Computed values

orthorhombic Fe1 Ir6 Ti5 (Immm)
functional: DFT (r2SCAN)
E_form: -0.86 eV per atom

tetragonal C1 Co2 Cr1 Ga1 (P4/mmm)
functional: DFT (r2SCAN)
E_form: 0.01 eV per atom

tetragonal Am1 Cs1 S4 (P4/nbm)
functional: r²SCAN+rVV10
E_form: -1.30 eV per atom

monoclinic F1 Fe1 Na1 O4 P1 (C2/c)
functional: r²SCAN+U
E_form: -2.44 eV per atom

hexagonal Al3 Ge1 Sr2 (P6̄m2)
functional: DFT (r2SCAN)
E_form: -0.40 eV per atom

trigonal Ag1 Cl6 Rb1 Zr1 (P3̄1c)
functional: r²SCAN+rVV10
E_form: -1.88 eV per atom

KBa4As3O (I4/mcm)
functional: r²SCAN+rVV10
E_form: -1.61 eV per atom

trigonal F6 Li1 Pb1 Rb1 (P3̄1c)
functional: DFT (r2SCAN)
E_form: -2.61 eV per atom